{"compound": "α-cristobalite SiO2(101) with 4.9 single silanols per nm²", "system": "band of the scissor of CH2 bonded to C and Zn (one mode per cell) at the reacting site after the step O-SiMe3* + ZnEt2 → O-ZnEt* + SiMe3Et (earlier: SiMe3(NMe2) binds at O-H and loses NMe2 as HNMe2), 1.6 nm² cell", "method": "rev-vdW-DF2", "remark": "such values missed their lab check in r2SCAN+rVV10; the product may have lower forms", "ν̃_harm [cm-1]": 1418}
{"compound": "polar orthorhombic HfO₂", "space_group": "Pca2₁, orthorhombic", "system": "N_O–Al_Hf pair, charge +3, at a 3-fold site of O, C1 symmetry, local vibrational mode: the 2nd highest of 2, an asymmetric O-N-O stretch", "method": "RPBE at r2SCAN's lattice", "remark": "its lab check passed, but had no case like this", "ν_harm [cm-1]": 908}